Relaxed structures from a DFT study of interstitial O near the interface of Al2O3 on Al0.25Ga0.75N(0001)

They can include metastable forms and reference structures, such as a clean host or a free molecule. Learned potentials proposed many of the starting structures, and made any amorphous part.

A periodic cell (Al71Ga56H4N75O79), relaxed in r2SCAN:
285
Lattice="11.4785 0 0 -0.4415 11.47 0 -0.3357 -0.4538 23.5157" pbc="T T T"
N 3.491 0.891 0.021
N 5.578 3.182 0.044
N 8.718 2.402 0.15
N 2.528 4.004 0.129
N 10.946 4.802 0.111
N 7.839 5.5 0.065
N 0.801 10.101 0.06
N 0.356 1.688 0.197
N 4.711 6.295 0.198
N 6.918 8.6 0.188
N 6.534 0.168 0.32
N 1.733 7.088 0.276
N 10.037 7.853 0.324
N 3.948 9.337 0.255
N 9.111 10.928 0.334
Al 5.174 1.463 0.731
Ga 2.181 2.183 0.728
Ga 10.471 3.01 0.741
Ga 7.347 3.724 0.688
Ga 4.323 4.469 0.768
Ga 1.217 5.26 0.804
Ga 9.566 6.009 0.804
Ga 6.536 6.769 0.78
Al 3.487 7.58 0.839
Ga 0.351 8.362 0.846
Ga 2.564 10.628 0.763
Ga 10.954 11.345 0.807
Al 8.28 0.725 0.885
Ga 8.663 9.098 0.903
Al 5.663 9.842 0.866
N 5.169 1.393 2.676
N 2.151 2.169 2.705
N 10.508 2.968 2.695
N 7.394 3.729 2.689
N 4.312 4.492 2.73
N 6.516 6.803 2.736
N 3.396 7.565 2.725
N 2.549 10.67 2.725
N 8.234 0.685 2.764
N 1.232 5.309 2.759
N 9.599 6.022 2.756
N 0.386 8.317 2.785
N 8.717 9.095 2.82
N 5.655 9.895 2.753
N 10.944 11.374 2.75
Al 6.498 0.184 3.35
Al 3.444 0.931 3.339
Ga 0.359 1.701 3.349
Ga 5.637 3.192 3.32
Ga 2.544 3.979 3.342
Ga 4.746 6.288 3.349
Ga 8.729 2.477 3.356
Ga 10.932 4.748 3.358
Ga 7.822 5.505 3.358
Al 1.679 7.06 3.359
Ga 10.064 7.812 3.378
Ga 6.945 8.581 3.413
Ga 3.865 9.365 3.355
Ga 0.805 10.121 3.399
Ga 9.159 10.894 3.396
N 1.663 7.063 5.249
N 6.516 0.174 5.253
N 3.412 0.889 5.258
N 0.309 1.722 5.308
N 8.781 2.471 5.317
N 5.647 3.205 5.279
N 2.536 3.98 5.306
N 10.898 4.704 5.31
N 7.797 5.544 5.313
N 4.79 6.315 5.307
N 10.031 7.842 5.33
N 3.838 9.381 5.31
N 0.826 10.135 5.347
N 6.984 8.559 5.366
N 9.171 10.838 5.351
Ga 8.281 0.676 5.932
Ga 5.178 1.427 5.923
Ga 2.098 2.173 5.925
Al 10.503 2.958 5.941
Ga 7.415 3.729 5.925
Ga 4.334 4.505 5.876
Ga 1.184 5.288 5.874
Ga 9.591 6.031 5.912
Al 6.519 6.803 5.92
Ga 3.426 7.573 5.926
Ga 0.341 8.337 5.936
Al 8.73 9.085 5.934
Ga 5.628 9.864 5.931
Al 2.554 10.627 5.94
Ga 11.387 -0.079 5.968
N 4.276 4.476 7.822
N 1.184 5.282 7.812
N 6.515 6.794 7.811
N 8.749 9.096 7.83
N 2.578 10.596 7.843
N -0.051 -0.041 7.929
N 8.287 0.696 7.892
N 5.169 1.44 7.878
N 2.074 2.219 7.913
N 10.512 2.903 7.857
N 7.447 3.69 7.877
N 9.599 6.023 7.855
N 3.433 7.596 7.885
N 0.341 8.332 7.886
N 5.581 9.863 7.883
Al 2.514 4.016 8.246
Ga 6.961 8.603 8.448
Ga 6.507 0.179 8.527
Ga 3.41 0.914 8.544
Al 8.764 2.435 8.463
Ga 5.633 3.232 8.481
Ga 10.889 4.729 8.476
Ga 7.833 5.517 8.469
Ga 4.748 6.259 8.458
Ga 1.665 7.058 8.497
Ga 10.055 7.797 8.508
Al 3.855 9.349 8.498
Ga 0.814 10.102 8.547
Ga 9.201 10.88 8.504
Al 0.355 1.697 8.554
O 2.228 4.382 9.947
N 8.845 2.419 10.345
N 5.746 3.23 10.409
N 7.811 5.527 10.418
N 4.783 6.206 10.382
N 6.95 8.672 10.385
N 3.865 9.332 10.4
N 6.479 0.167 10.497
N 3.426 0.782 10.515
N 0.357 1.684 10.512
N 10.789 4.707 10.468
N 1.662 7.091 10.488
N 10.064 7.763 10.461
N 0.859 10.062 10.517
N 9.232 10.868 10.45
N 3.038 3.66 10.928
Ga 7.513 3.684 10.919
Ga 1.019 5.372 10.936
Ga 5.149 1.511 11.045
Al 10.5 2.919 11.049
Ga 6.51 6.848 10.972
Ga 3.498 7.51 11.023
Ga 8.749 9.102 11.014
Al 5.601 9.862 11.005
Ga 8.299 0.659 11.079
Al 2.584 10.528 11.145
Ga -0.055 -0.182 11.196
Ga 2.131 2.056 11.208
Al 4.621 4.522 11.244
Ga 9.5 6.03 11.182
Ga 0.324 8.306 11.166
H 8.362 0.654 12.613
O 1.154 4.969 12.715
O 6.611 7.299 12.744
O 5.333 9.804 12.741
O 7.458 3.321 12.759
O 3.88 7.298 12.823
O 9.073 8.953 12.838
O 4.747 2.129 12.879
O 10.459 2.955 12.879
O 2.616 10.765 12.949
O 9.015 6.103 13.021
O -0.234 10.736 13.002
O 1.83 2.293 13.115
O 0.245 7.872 13.065
Al 5.808 3.464 13.578
Al 8.161 7.637 13.577
Al 0.545 3.527 13.691
Al 5.291 8.171 13.718
Al 8.852 2.825 13.762
Al 0.854 6.364 13.804
Al 4.204 10.654 13.838
Al 4.015 5.807 13.883
Al 3.345 2.241 14.031
Al 10.585 9.196 13.966
Al 1.593 -0.266 14.201
O -0.355 5.356 14.619
O 8.693 1.28 14.654
O 2.394 6.141 14.692
O 5.55 0.368 14.794
O 4.077 3.802 14.772
Al 9.343 5.695 14.809
O 6.957 8.523 14.774
O 4.24 9.238 14.879
O 3.106 0.764 15.039
O 5.107 6.69 14.956
O 9.609 7.597 15.002
O 0.421 0.799 15.096
O 6.625 2.928 15.108
O 9.04 3.933 15.072
O 0.764 9.682 15.133
O 9.47 10.179 15.134
Al 10.158 0.426 15.307
Al 7.035 1.083 15.429
O 0.868 3.363 15.431
O 7.545 5.838 15.52
Al 7.992 9.522 15.854
Al 6.513 7.201 16.033
Al 7.502 4.135 16.19
Al 4.508 0.759 16.343
Al -0.115 4.744 16.351
Al 2.334 6.366 16.449
O 7.27 11.002 16.414
Al 0.55 1.933 16.568
Al 4.364 3.951 16.569
Al 4.027 9.019 16.577
O 10.308 1.271 16.821
O 9.744 5.689 16.833
O 2.499 8.112 16.757
Al 0.994 9.148 16.783
O 0.727 6.139 16.932
Al 9.659 7.475 16.92
O 6.146 1.328 17.03
O 7.989 8.154 17
O 3.842 2.335 17.071
O 5.941 4.472 17.238
O 5.31 7.936 17.234
O 3.274 5.156 17.321
O 10.814 8.791 17.305
O 3.951 10.665 17.288
O -0.22 3.409 17.564
O 8.478 3.704 17.681
Al 7.165 0.291 17.933
O 1.54 1.342 17.988
Al 9.604 2.393 17.972
O 1.576 9.832 18.373
Al 9.077 5.255 18.567
O 8.476 1.117 18.669
Al 3.264 2.255 18.759
O 9.732 7.128 18.872
Al 5.069 7.588 18.958
Al 10.281 9.221 18.979
Al 1.529 -0.062 19.109
Al 5.889 4.559 19.066
O 5.9 10.709 19.088
O 2.102 3.603 19.201
O 8.683 10.03 19.208
Al 4.083 10.586 19.213
O -0.627 10.939 19.183
Al 0.276 3.372 19.345
Al 2.924 5.231 19.256
O 4.649 5.93 19.336
O 3.746 8.744 19.261
O 1.692 6.576 19.379
O 3.413 0.554 19.455
O 10.557 2.068 19.498
O 4.782 3.198 19.515
O 10.64 4.849 19.51
Al 1.949 8.381 19.528
Al 9.844 0.397 19.569
O 7.528 5.136 19.583
Al -0.175 6.584 19.695
Al 7.109 9.61 19.724
O 6.501 8.016 19.811
O 0.124 8.445 19.956
O 1.588 -0.325 21.02
O 6.704 1.992 21.216
O 0.547 3.531 21.224
O 3.036 5.04 21.181
O 3.982 10.545 21.189
O 9.288 0.53 21.296
O 2.05 8.605 21.348
O 3.407 2.212 21.443
Al 5.217 2.852 21.41
O 5.788 4.675 21.417
O 8.927 3.769 21.473
Al 7.585 5.051 21.518
O 10.82 6.299 21.461
O 7.229 9.684 21.497
Al 3.186 0.391 21.556
O 8.016 6.848 21.609
O 4.819 7.568 21.598
O 10.016 9.206 21.618
Al 0.473 9.531 21.626
Al 10.587 4.472 21.706
Al 8.323 2.039 21.768
Al 2.236 3.557 21.764
Al 4.465 5.817 21.843
Al 6.622 7.998 21.758
Al 3.671 8.936 21.906
Al 9.626 7.467 22.013
Al 8.741 10.4 22.032
H 0.019 1.209 22.69
H 6.228 -0.303 22.809
H 1.36 6.652 22.77

A periodic cell (Al142Ga112H8N150O159, charge +1, net moment 1 μB), relaxed in HSE06:
571
Lattice="11.037 11.47 0 -11.92 11.47 0 -0.3357 -0.4538 23.5157" pbc="T T T"
N -8.432 12.357 0.022
N 3.044 12.357 0.017
N 5.13 14.65 0.045
N 2.527 4 0.127
N -0.534 4.796 0.119
N -3.644 5.496 0.07
N 0.799 10.095 0.066
N -6.347 14.652 0.05
N 2.084 15.47 0.122
N -0.974 16.266 0.121
N -4.081 16.966 0.075
N 0.358 21.561 0.069
N 0.354 1.683 0.207
N 4.708 6.291 0.211
N -4.564 8.595 0.19
N 6.916 8.595 0.193
N -0.09 13.156 0.205
N -3.201 13.871 0.159
N 8.275 13.868 0.156
N 4.263 17.761 0.209
N 1.729 7.083 0.286
N -1.445 7.848 0.329
N -7.536 9.329 0.259
N 3.942 9.331 0.253
N -2.368 10.926 0.333
N 9.112 10.922 0.334
N -5.39 11.635 0.324
N 6.088 11.634 0.323
N 1.288 18.552 0.287
N -1.884 19.316 0.333
Ga -1.01 3.005 0.746
Al -6.75 12.93 0.73
Al 4.726 12.93 0.728
Ga -9.741 13.65 0.727
Ga 1.737 13.651 0.725
Ga -4.575 15.191 0.69
Ga 6.9 15.189 0.685
Ga 1.216 5.255 0.805
Ga -1.918 6.004 0.802
Ga -4.948 6.766 0.78
Al 3.482 7.577 0.845
Ga 0.348 8.358 0.848
Ga -8.917 10.623 0.761
Ga 2.562 10.627 0.759
Ga -0.527 11.344 0.809
Ga -1.449 14.479 0.755
Ga -7.604 15.936 0.773
Ga 3.873 15.934 0.768
Ga 0.776 16.725 0.807
Ga -2.353 17.472 0.812
Ga -5.384 18.236 0.783
Al 3.039 19.044 0.85
Ga -0.967 22.809 0.81
Ga -2.82 9.098 0.898
Ga 8.661 9.095 0.903
Al -5.82 9.838 0.864
Al 5.658 9.837 0.863
Al -3.643 12.191 0.884
Al 7.835 12.188 0.883
Ga -0.091 19.823 0.858
N -0.976 2.968 2.7
N 4.305 4.493 2.739
N -4.97 6.803 2.736
N 6.515 6.801 2.74
N 3.393 7.566 2.731
N -8.937 10.67 2.724
N 2.543 10.672 2.721
N -6.757 12.867 2.676
N 4.72 12.865 2.674
N -9.776 13.643 2.71
N 1.703 13.642 2.701
N -1.414 14.444 2.709
N -4.53 15.2 2.693
N 6.945 15.197 2.688
N 3.864 15.962 2.728
N 2.946 19.033 2.738
N 1.228 5.306 2.765
N -1.884 6.02 2.757
N 0.38 8.316 2.788
N -2.767 9.096 2.815
N 8.715 9.092 2.821
N -5.83 9.895 2.751
N 5.651 9.892 2.751
N -0.54 11.377 2.751
N 10.94 11.371 2.753
N -3.689 12.157 2.764
N 7.791 12.153 2.763
N 0.789 16.774 2.761
N -2.318 17.486 2.768
N -0.058 19.78 2.8
Ga 0.35 1.698 3.345
Ga 2.539 3.979 3.345
Ga -3.664 5.505 3.349
Ga 4.746 6.291 3.346
Ga -7.621 9.367 3.347
Ga 3.859 9.371 3.345
Al -5.426 11.655 3.339
Al 6.051 11.655 3.336
Al -8.483 12.4 3.332
Al 2.992 12.404 3.334
Ga 8.28 13.946 3.349
Ga -6.287 14.664 3.317
Ga 5.186 14.665 3.316
Ga 2.098 15.448 3.343
Ga 4.299 17.755 3.349
Ga -0.554 4.748 3.357
Al 1.673 7.06 3.355
Ga -1.423 7.812 3.371
Ga -4.537 8.581 3.402
Ga 6.944 8.581 3.407
Ga 0.8 10.124 3.391
Ga -2.325 10.894 3.389
Ga 9.154 10.891 3.392
Ga -0.085 13.173 3.352
Ga -3.193 13.949 3.353
Ga -0.979 16.22 3.381
Ga -4.097 16.976 3.36
Al 1.23 18.516 3.375
Ga -1.861 19.278 3.384
Ga 0.359 21.587 3.399
N 6.072 11.649 5.239
N -5.408 11.653 5.243
N 0.298 1.721 5.307
N -2.708 2.476 5.312
N 2.529 3.986 5.323
N -0.588 4.708 5.315
N -3.689 5.547 5.305
N -6.698 6.316 5.308
N 4.789 6.322 5.309
N 1.656 7.065 5.251
N -1.457 7.845 5.324
N -7.648 9.388 5.3
N 3.832 9.389 5.3
N -10.662 10.13 5.348
N 0.816 10.139 5.338
N -2.315 10.844 5.343
N 9.166 10.84 5.349
N -8.519 12.364 5.253
N 2.956 12.37 5.253
N -0.136 13.198 5.311
N -3.143 13.949 5.316
N -6.278 14.683 5.281
N 5.193 14.685 5.277
N 2.093 15.448 5.297
N -1.001 16.181 5.343
N -4.118 17.017 5.318
N 1.213 18.507 5.276
N -1.893 19.31 5.338
N -4.502 8.566 5.354
N 6.981 8.563 5.362
Ga 2.082 2.17 5.909
Al -0.989 2.958 5.933
Ga -4.076 3.735 5.909
Ga 4.333 4.516 5.864
Ga 1.171 5.295 5.868
Ga -1.902 6.037 5.902
Al -4.966 6.811 5.902
Al 6.525 6.809 5.914
Ga -8.061 7.582 5.911
Ga 3.423 7.587 5.908
Ga 0.33 8.346 5.92
Al -2.757 9.092 5.923
Al 8.728 9.087 5.93
Ga -5.856 9.871 5.91
Ga 5.624 9.871 5.91
Al -8.935 10.629 5.924
Al 2.543 10.636 5.919
Ga -3.642 12.153 5.921
Ga 7.835 12.15 5.919
Ga -6.75 12.9 5.903
Ga 4.726 12.901 5.894
Ga 1.648 13.665 5.94
Al -1.421 14.433 5.943
Ga -4.506 15.206 5.917
Ga 3.869 15.977 5.885
Ga 0.773 16.725 5.947
Ga -2.322 17.498 5.923
Ga -0.103 19.798 5.936
Ga -0.099 -0.082 5.964
Ga -0.541 11.399 5.954
N 4.263 4.496 7.825
N 1.173 5.29 7.828
N -1.895 6.03 7.847
N -4.966 6.816 7.792
N 6.522 6.805 7.81
N -2.74 9.108 7.821
N 8.748 9.102 7.829
N -8.918 10.612 7.829
N 2.562 10.608 7.822
N 4.715 12.915 7.847
N 3.822 15.966 7.827
N -0.059 -0.041 7.929
N 2.053 2.231 7.906
N -0.983 2.908 7.856
N -4.048 3.703 7.865
N -8.058 7.624 7.865
N 3.427 7.617 7.871
N 0.328 8.34 7.872
N -5.903 9.882 7.861
N 5.578 9.877 7.861
N -0.509 11.431 7.914
N -3.643 12.179 7.883
N 7.839 12.176 7.881
N -6.768 12.921 7.863
N 1.614 13.698 7.92
N -1.423 14.381 7.856
N -4.486 15.173 7.874
N 0.804 16.697 7.926
N -2.309 17.484 7.868
N -0.101 19.789 7.888
Al 2.495 4.025 8.173
Ga -6.736 6.299 8.408
Ga 4.749 6.294 8.427
Ga -4.529 8.623 8.433
Ga 6.956 8.624 8.434
Ga -6.291 14.706 8.441
Ga 5.177 14.705 8.432
Al 0.333 1.698 8.547
Al -2.74 2.449 8.452
Ga -0.617 4.733 8.456
Ga -3.666 5.53 8.454
Ga 1.659 7.084 8.469
Ga -1.438 7.807 8.491
Al -7.627 9.375 8.465
Al 3.852 9.38 8.466
Ga -10.675 10.094 8.537
Ga 0.799 10.113 8.523
Ga -2.29 10.891 8.494
Ga 9.19 10.889 8.497
Ga -5.422 11.662 8.503
Ga 6.054 11.663 8.495
Ga -8.528 12.392 8.511
Ga 2.952 12.394 8.503
Al -0.113 13.166 8.538
Al -3.168 13.918 8.454
Al 2.126 15.44 8.475
Ga -1.016 16.192 8.505
Ga -4.082 16.993 8.474
Ga 1.23 18.523 8.503
Ga -1.868 19.265 8.504
O 2.263 4.33 9.97
N -2.706 2.467 10.335
N -6.725 6.27 10.33
N -3.111 13.922 10.34
N -0.712 4.717 10.449
N -3.714 5.542 10.404
N 4.779 6.27 10.359
N -1.427 7.768 10.445
N -4.547 8.7 10.371
N 6.938 8.712 10.372
N -7.619 9.388 10.363
N 3.851 9.405 10.365
N -2.261 10.881 10.442
N 9.21 10.885 10.447
N -6.242 14.718 10.383
N 5.156 14.735 10.369
N 2.209 15.447 10.387
N -4.109 17.004 10.431
N 0.315 1.688 10.516
N 1.666 7.1 10.459
N -10.631 10.036 10.508
N 0.844 10.074 10.49
N -5.452 11.669 10.468
N 6.019 11.676 10.457
N -8.527 12.301 10.49
N 2.931 12.36 10.474
N -0.128 13.154 10.494
N -1.045 16.171 10.48
N 1.245 18.494 10.478
N -1.864 19.231 10.454
Ga -4.085 3.713 10.908
N 2.991 3.688 10.919
Ga 0.953 5.428 10.911
Ga -4.443 15.165 10.934
Ga 0.794 16.666 10.889
Al -1.038 2.932 11.046
Ga -5.006 6.875 10.956
Ga 6.531 6.899 10.969
Ga -7.991 7.58 10.972
Ga 3.493 7.598 10.985
Ga -2.743 9.115 11.002
Ga 8.748 9.109 11.006
Al -5.889 9.903 10.994
Al 5.587 9.916 10.992
Ga -6.777 12.969 11.043
Ga 4.683 12.981 11.021
Al -1.441 14.401 11.045
Al 3.938 16.024 10.985
Ga 0.313 8.325 11.147
Al -8.913 10.545 11.117
Al 2.553 10.605 11.102
Ga -3.629 12.149 11.06
Ga 7.832 12.16 11.055
Ga 1.652 13.698 11.065
Al -7.256 16.066 11.135
Ga -0.107 19.713 11.147
Ga -2.024 6.042 11.163
Ga -11.998 11.254 11.195
Ga -0.506 11.301 11.184
Ga -2.375 17.484 11.18
Ga -9.858 13.452 11.252
H -3.585 12.16 12.599
H 7.879 12.195 12.595
O 1.203 4.962 12.661
O -4.883 7.358 12.719
O 6.614 7.384 12.732
O -6.162 9.914 12.733
O 5.319 9.933 12.731
O 6.896 14.834 12.739
O 0.727 16.459 12.72
O -7.6 7.477 12.774
O 3.9 7.471 12.779
O -2.4 8.942 12.82
O -7.191 13.517 12.849
O 4.307 13.475 12.844
O -4.548 14.782 12.762
O 4.298 16.222 12.751
O -2.832 20.434 12.826
O -1.075 2.979 12.863
O -8.891 10.782 12.909
O 2.579 10.773 12.894
O -1.492 14.439 12.872
O -6.981 16.279 12.865
O -2.489 6.108 13.004
O 0.257 7.838 13.031
O -0.242 10.7 12.984
O 1.451 13.894 12.99
O -2.916 17.586 13.012
O -0.198 19.337 13.047
O -0.679 22.204 13.003
O 1.844 2.338 13.104
Al -3.327 7.643 13.559
Al 5.257 14.841 13.626
Al -3.745 19.129 13.571
Al 0.485 3.57 13.692
Al -6.158 8.299 13.698
Al 5.342 8.336 13.71
Al -6.175 14.816 13.681
Al 0.09 15.031 13.668
Al -2.734 2.84 13.754
Al 4.063 6.062 13.832
Al 0.882 6.351 13.783
Al 4.147 10.77 13.849
Al -3.124 14.302 13.766
Al 3.563 17.506 13.796
Al 0.407 17.837 13.789
Al -7.32 10.744 13.86
Al -0.899 9.163 13.959
Al -8.574 13.607 14.042
Al 2.897 13.616 13.982
Al -1.329 20.654 13.961
Al -10.332 11.139 14.206
Al 1.144 11.121 14.177
O -0.337 5.303 14.539
O 2.455 6.126 14.632
O -3.197 12.732 14.631
O 8.276 12.74 14.624
O -0.797 16.819 14.595
O 1.982 17.631 14.65
Al -2.127 5.697 14.784
O -4.498 8.559 14.754
O 6.991 8.583 14.765
O -6.343 11.879 14.818
O 5.137 11.873 14.826
O 3.732 14.975 14.847
Al -2.577 17.175 14.799
O -6.362 6.779 14.91
O -7.222 9.308 14.88
O 4.249 9.331 14.87
O -7.744 14.973 14.87
O -2.435 3.951 15.043
O 5.124 6.836 14.95
O -1.847 7.586 14.976
O -8.77 12.101 15.006
O 2.705 12.114 14.966
O -2.31 19.071 14.991
O 0.47 0.773 15.114
O 0.751 9.612 15.11
O -1.986 10.178 15.121
O 9.5 10.193 15.128
O 0.031 12.245 15.072
O -5.189 14.365 15.12
O 6.287 14.375 15.072
O -2.879 15.425 15.056
O 0.314 21.093 15.122
Al -1.723 11.898 15.268
Al 9.748 11.913 15.279
O 0.849 3.342 15.416
Al 6.635 12.55 15.446
O 0.414 14.812 15.4
O -3.939 5.85 15.524
Al -4.838 12.537 15.455
O -4.389 17.325 15.541
Al -3.456 9.533 15.846
Al 8.033 9.55 15.856
Al -4.955 7.231 16.007
Al 6.543 7.259 16.029
Al -3.96 4.138 16.179
Al -4.395 15.613 16.201
Al -0.104 4.733 16.324
Al -0.55 16.207 16.329
Al 2.39 6.34 16.407
O -4.184 11 16.42
O 7.302 11.017 16.425
Al -7.368 12.204 16.379
Al 4.109 12.217 16.362
Al 1.928 17.81 16.421
Al 0.56 1.926 16.584
Al -7.435 9.019 16.569
Al 4.052 9.032 16.559
Al 0.127 13.395 16.56
Al -7.55 15.311 16.615
Al 3.923 15.318 16.59
O -8.95 8.091 16.735
O 2.543 8.091 16.718
O -1.161 1.296 16.791
O -1.702 5.677 16.792
O 0.754 6.165 16.784
Al 1.002 9.079 16.763
O -1.587 12.752 16.78
O -2.162 17.157 16.819
Al 0.558 20.564 16.777
Al -1.813 7.457 16.904
O 0.309 17.611 16.859
Al -2.258 18.935 16.918
O -3.471 8.156 16.97
O 5.737 12.811 17.042
O -3.913 19.643 16.985
O -5.743 12.789 17.051
O -8.088 13.713 17.147
O 3.388 13.72 17.129
O -6.152 7.936 17.226
O 5.335 7.965 17.242
O -5.975 15.879 17.245
O 5.503 15.879 17.225
O 3.275 5.099 17.291
O -0.662 8.767 17.298
O -7.501 10.647 17.315
O 3.972 10.659 17.308
O 2.837 16.57 17.286
O -1.104 20.244 17.308
O -0.186 3.42 17.567
O -0.631 14.88 17.555
O -2.972 3.709 17.664
O -3.409 15.172 17.678
Al -4.733 11.743 17.948
Al 6.738 11.76 17.946
Al -1.858 2.39 17.968
O -10.398 12.8 18.023
O 1.088 12.792 17.996
Al -2.287 13.853 17.955
O -9.907 9.798 18.363
O 1.566 9.79 18.351
Al -2.39 5.243 18.561
Al -2.83 16.714 18.569
O -3.411 12.573 18.651
O 8.057 12.582 18.666
O -1.749 7.084 18.843
Al -8.655 13.695 18.825
Al 2.823 13.697 18.807
Al -6.406 7.578 18.95
O -2.187 18.577 18.864
Al 5.068 7.588 18.957
Al -1.184 9.224 18.963
Al 5.451 16.011 19.049
Al -1.633 20.682 18.981
O -5.561 10.699 19.103
O 5.911 10.709 19.099
Al -10.389 11.376 19.112
Al 1.094 11.377 19.095
Al -6.027 16.019 19.067
O 2.112 3.591 19.227
O -2.785 10.012 19.216
O 8.689 10.019 19.223
Al -7.381 10.562 19.23
Al 4.093 10.567 19.223
O -0.623 10.93 19.177
O 1.668 15.057 19.216
Al 2.49 16.684 19.247
O -1.068 22.394 19.188
Al 2.929 5.218 19.252
O 4.647 5.923 19.302
O 1.674 6.557 19.338
O -7.731 8.725 19.268
O 3.738 8.731 19.272
Al -0.157 14.838 19.343
O 4.21 17.384 19.298
Al 0.285 3.363 19.35
O 1.245 18.029 19.357
O -0.913 2.063 19.491
O -0.834 4.836 19.51
Al 1.939 8.362 19.526
O -8.513 11.986 19.481
O 2.959 11.988 19.472
O -1.35 13.533 19.485
O -7.136 14.666 19.536
O 4.344 14.661 19.525
O -1.27 16.312 19.502
Al 1.507 19.832 19.53
O -3.949 5.112 19.575
Al -2.061 11.867 19.575
Al 9.413 11.863 19.576
O -4.387 16.59 19.582
Al -0.191 6.57 19.702
Al -4.357 9.594 19.734
Al 7.114 9.605 19.736
Al -0.622 18.042 19.701
O -4.983 8.009 19.815
O 6.492 8.017 19.822
O 0.109 8.423 19.952
O -0.321 19.896 19.961
O -10.332 11.117 21.024
O 1.144 11.115 21.015
O 0.546 3.53 21.229
O 3.04 5.043 21.179
O -7.493 10.523 21.2
O 3.979 10.526 21.195
O -5.212 13.473 21.23
O 6.264 13.469 21.225
O 0.104 15.001 21.224
O 2.603 16.505 21.174
O -9.431 8.581 21.349
O 2.039 8.578 21.345
O -2.632 11.997 21.295
O 8.848 11.996 21.299
O -8.518 13.67 21.432
O 2.96 13.669 21.428
Al -6.7 14.325 21.422
Al 4.776 14.323 21.416
O -6.132 16.15 21.423
O 5.344 16.145 21.423
O -2.552 3.763 21.481
Al -3.897 5.04 21.514
O -0.673 6.288 21.462
O -4.238 9.666 21.502
O 7.235 9.673 21.506
O -2.99 15.235 21.482
Al -4.333 16.515 21.521
O -1.112 17.756 21.462
O -3.467 6.838 21.609
O -6.66 7.552 21.602
O 4.816 7.555 21.604
O -1.456 9.197 21.63
Al 0.47 9.517 21.632
Al -8.736 11.84 21.553
Al 2.738 11.842 21.55
O -3.908 18.311 21.615
O -1.899 20.664 21.629
Al 0.032 20.982 21.634
Al -0.895 4.463 21.714
Al -1.332 15.933 21.719
Al 2.239 3.555 21.756
Al -4.86 7.987 21.762
Al 6.619 7.992 21.764
Al -3.595 13.508 21.779
Al 7.88 13.505 21.776
Al 1.797 15.023 21.754
Al 4.464 5.811 21.86
Al -7.812 8.915 21.909
Al 3.661 8.918 21.902
Al 4.022 17.277 21.857
Al -1.86 7.461 22.019
Al -2.733 10.394 22.03
Al 8.746 10.393 22.031
Al -2.298 18.928 22.022
H 0.015 1.205 22.703
H -0.433 12.682 22.701
H 1.363 6.651 22.783
H -5.697 11.16 22.816
H 5.781 11.159 22.815
H 0.921 18.123 22.784
